DFT results

crystal; symmetry; functional; net spin moment [μ_B/atom]
BaYCuCoO₅; P4/nmm; r2SCAN meta-GGA; 0.0
monoclinic Na3YCl6; P21/c; r2SCAN meta-GGA; 0.0
YPtSi; P6₃/mmc; DFT (PBE); 0.0
TiB2; Cmmm; r2SCAN meta-GGA; 0.0